DFT results

Formula  Theory  Remark  Result
tetragonal CuInS2(110) on top of cubic GaAs(110)  r²SCAN+rVV10 with dielectric-dependent hybrid r²SCAN band edges  -  valence offset (film less substrate) -0.35 eV
F-43m InAs(110) on P63/mmc LiO(11-20)  r²SCAN+rVV10 with HSE06 band edges  -  valence offset (film less substrate) 2.39 eV; conduction offset (film less substrate) -1.68 eV
P21/c HfO2(10-1) on R-3m RbSmSe2(10-11)  r²SCAN+rVV10 with HSE06 band edges  4f levels left out  valence offset (film less substrate) -1.78 eV; conduction offset (film less substrate) 1.37 eV
zircon-type HfSiO4(101) on top of cubic InSb(110)  r²SCAN+rVV10 with HSE06 band edges  -  valence offset (film less substrate) -3.37 eV; conduction offset (film less substrate) 3.84 eV